Calculated properties

When single Cu atom on S-deficient freestanding monolayer 1H-MoS₂, one S atom removed from the top surface is calculated with rev-vdW-DF2 on r²SCAN+rVV10 geometries (remark: the same calculation in r2SCAN+rVV10 missed its lab check), the maximum binding energy over all sites, relative to the free atom (positive = bound) is 2.88 eV, the ΔETS for atom permeation, referenced to the gas-phase atom is 2.11 eV, the most favorable site energy, adatom on the perfect sheet as reference is -1.52 eV and the energy difference between the penetration transition state and an adatom on the pristine sheet, positive if the transition state is higher is 3.47 eV.
We ran RPBE on r²SCAN+rVV10 geometries on Ca adatom on a free-standing graphene sheet with a C monovacancy edged by 3 N dopants, one on each rim site (remark: the same calculation in r2SCAN+rVV10 missed its lab check) and found that its maximum binding energy over all sites, relative to the free atom (positive = bound) is 4.14 eV, its ΔETS for atom permeation, referenced to the gas-phase atom is 0.62 eV, its most favorable site energy, adatom on the perfect sheet as reference is -3.79 eV and its energy difference between the penetration transition state and an adatom on the pristine sheet, positive if the transition state is higher is 0.97 eV.
When one Pt atom on free-standing pristine monolayer 1H-WSe2 is calculated with rev-vdW-DF2 on r²SCAN+rVV10 geometries (remark: the same calculation in r2SCAN+rVV10 missed its lab check), the maximum binding energy over all sites, relative to the free atom (positive = bound) is 2.66 eV and the ΔETS for atom permeation, referenced to the gas-phase atom is -0.08 eV.
When isolated Al atom on substrate-free 1H-TaS₂ single layer with a through-thickness S divacancy, one S atom missing from each face at the same lateral site is calculated with RPBE on rev-vdW-DF2 geometries (remark: the same calculation in r2SCAN+rVV10 missed its lab check), the maximum binding energy over all sites, relative to the free atom (positive = bound) is 3.21 eV, the ΔETS for atom permeation, referenced to the gas-phase atom is -1.31 eV, the most favorable site energy, adatom on the perfect sheet as reference is -0.30 eV and the energy difference between the penetration transition state and an adatom on the pristine sheet, positive if the transition state is higher is 1.60 eV.
When one Pd atom on free-standing monolayer h-BN with a six-atom hole (one ring) whose 6 rim atoms each carry one H is calculated with RPBE on r²SCAN+rVV10 geometries (remark: the same calculation in r2SCAN+rVV10 missed its lab check), the maximum binding energy over all sites, relative to the free atom (positive = bound) is 0.64 eV, the ΔETS for atom permeation, referenced to the gas-phase atom is -0.61 eV, the most favorable site energy, adatom on the perfect sheet as reference is -0.16 eV and the energy difference between the penetration transition state and an adatom on the pristine sheet, positive if the transition state is higher is -0.13 eV.
We ran PBEsol on rescaled r²SCAN geometries on the C-S pair (interstitial C and S on Cu's site) in Cu in Fm-3m (108-site supercell, 1.75 Å apart, sharing no host neighbours, C beside 4 Cu) (remark: not checked against measurements) and found that its Eb (positive if bound) is 0.033 eV.
When one W atom on defect-free freestanding single-layer 1H-MoTe₂ is calculated with HSE06+rVV10 on r²SCAN+rVV10 geometries (remark: the same calculation in r2SCAN+rVV10 missed its lab check), the maximum binding energy over all sites, relative to the free atom (positive = bound) is 6.36 eV and the ΔETS for atom permeation, referenced to the gas-phase atom is -1.39 eV.
When lone Co atom on substrate-free pristine single-layer graphene is calculated with rev-vdW-DF2 on r²SCAN+rVV10 geometries (remark: the same calculation in r2SCAN+rVV10 missed its lab check), the maximum binding energy over all sites, relative to the free atom (positive = bound) is 0.78 eV and the ΔETS for atom permeation, referenced to the gas-phase atom is 6.21 eV.
When one Ti atom on free-standing graphene with a single C vacancy, at 2% biaxial tension is calculated with r²SCAN+rVV10 (remark: this method missed its lab check), the maximum binding energy over all sites, relative to the free atom (positive = bound) is 8.20 eV, the ΔETS for atom permeation, referenced to the gas-phase atom is -4.70 eV, the lowest-energy-site energy with respect to bulk titanium is -3.33 eV, the ΔETS for passing through the sheet (ref. bulk Ti) is 0.18 eV, the most favorable site energy, adatom on the perfect sheet as reference is -6.49 eV and the energy difference between the penetration transition state and an adatom on the pristine sheet, positive if the transition state is higher is -2.99 eV.
When one Co atom on free-standing monolayer 1H-MoTe2 with O in place of one Te of the upper face is calculated with HSE06+rVV10 on r²SCAN+rVV10 geometries (remark: the same calculation in r2SCAN+rVV10 missed its lab check), the maximum binding energy over all sites, relative to the free atom (positive = bound) is 2.00 eV, the ΔETS for atom permeation, referenced to the gas-phase atom is -0.72 eV, the most favorable site energy, adatom on the perfect sheet as reference is -0.76 eV and the energy difference between the penetration transition state and an adatom on the pristine sheet, positive if the transition state is higher is 0.51 eV.
We ran rev-vdW-DF2 on r²SCAN+rVV10 geometries on Br/h-BN (one atom on a pristine free-standing monolayer) (remark: barely checked against measurements) and found that its atomic binding energy at the strongest binding site (free-atom reference, exothermic positive) is 0.59 eV and its energy relative to ½ Br2 (at its deepest site) is 0.65 eV.
We ran RPBE on r²SCAN+rVV10 geometries on one Nb atom on free-standing pristine monolayer 1H-MoTe2 (remark: the same calculation in r2SCAN+rVV10 missed its lab check) and found that its maximum binding energy over all sites, relative to the free atom (positive = bound) is 4.53 eV.
We ran r²SCAN+rVV10 on one Al atom on free-standing graphene with a trivacancy (remark: this method missed its lab check) and found that its maximum binding energy over all sites, relative to the free atom (positive = bound) is 6.39 eV, its ΔETS for atom permeation, referenced to the gas-phase atom is -6.29 eV, its lowest-energy-site energy with respect to bulk aluminum is -2.65 eV, its ΔETS for passing through the sheet (ref. bulk Al) is -2.56 eV, its most favorable site energy, adatom on the perfect sheet as reference is -5.31 eV and its energy difference between the penetration transition state and an adatom on the pristine sheet, positive if the transition state is higher is -5.22 eV.
When the interstitial-interstitial C–O complex in CuAl₂ in No. 140 (θ phase, 96-site supercell, C–O distance 4.61 Å, no common host neighbours, C coordinated by 4 Al and O by 4 Al) is calculated with DFT (r2SCAN) (remark: not checked against measurements), the Eb (positive if bound) is -0.050 eV.
When single Rh atom on suspended single-layer 1T-HfS₂ with one V_S in the top face is calculated with RPBE on r²SCAN+rVV10 geometries (remark: the same calculation in r2SCAN+rVV10 missed its lab check; may not be converged), the maximum binding energy over all sites, relative to the free atom (positive = bound) is 4.61 eV, the ΔETS for atom permeation, referenced to the gas-phase atom is -2.99 eV, the most favorable site energy, adatom on the perfect sheet as reference is -1.00 eV and the energy difference between the penetration transition state and an adatom on the pristine sheet, positive if the transition state is higher is 0.63 eV.
When one Na atom on free-standing graphene with a six-atom hole (one ring) whose 6 rim atoms each carry one F is calculated with HSE06+rVV10 on r²SCAN+rVV10 geometries (remark: the same calculation in r2SCAN+rVV10 missed its lab check), the maximum binding energy over all sites, relative to the free atom (positive = bound) is 1.46 eV, the ΔETS for atom permeation, referenced to the gas-phase atom is -1.24 eV, the most favorable site energy, adatom on the perfect sheet as reference is -0.67 eV and the energy difference between the penetration transition state and an adatom on the pristine sheet, positive if the transition state is higher is -0.44 eV.